First-principles data

* decomposition of chemisorbed or physisorbed SiCl2CH2CHCH2 to surface-bound SiClCH2CHCH2 and Cl on Co/Si-terminated CoSi(100): r2SCAN+rVV10//rev-vdW-DF2 (remark: not checked against measurements; the slab's lower magnetic state isn't used) reaction energy for separately adsorbed reactants and products -0.13 eV
* a-SiO2 surface, F surface density 4.1 nm⁻², reaction Si* + F* + H(Me2amd)(g) → Si(Me2amd)* + HF(g) (Me2amd = N,N'-dimethylacetamidinate) at a top Si atom (originally bonded to 3 O and 1 F), 1.45 nm² cell: r2SCAN+rVV10 (remark: not checked against measurements; a state may be metastable; one patch of a glass that a learned potential made) ligand uptake energy (negative = exothermic) 0.53 eV
* the aqueous cleavage of the Si-N bond of Si(NH2)2F-NHSiH3 (a cluster model of silicon nitride) by H2F3⁻, 3 further explicit waters, etchant at 1 mol/L, associative path: ωB97M-V/SMD//B3LYP-D4 (remark: this method missed its lab check) Gibbs energy change ΔG for forming the prereaction complex from the separated reactants at 25 °C 11.4 kJ/mol, ΔG‡(TS1) vs. separated reactants (Si–F formation, 25 °C) 34.8 kJ/mol, free-energy difference at 25 °C (first intermediate, an adduct, minus separated reactants) -40.8 kJ/mol, Gibbs energy ΔG of transition state 2 (transfer of hydrogen) relative to the infinitely separated reactants at 25 °C -20.3 kJ/mol, Gibbs free energy change from the separated reactants to the second intermediate, an adduct, at 25 °C -44.9 kJ/mol, Gibbs energy ΔG of transition state 3 (silicon–oxygen bond formation) at 25 °C with respect to the reactants at infinite separation -19.2 kJ/mol
* Si dangling bond with one back bond each to Ge, O and Si near the SiO2/Si0.5Ge0.5(001) interface (Si0.5Ge0.5 strained to Si), 0.7 Å into the Si0.5Ge0.5 from interface 2: TASK (remark: one site in one model; one charge is only metastable; the same calculation in HSE06 failed its lab check on Si and SiC) energy of the +1/0 transition level relative to the valence-band edge of Si0.5Ge0.5 -0.09 eV, energy of the 0/-1 transition level relative to the valence-band edge of Si0.5Ge0.5 0.89 eV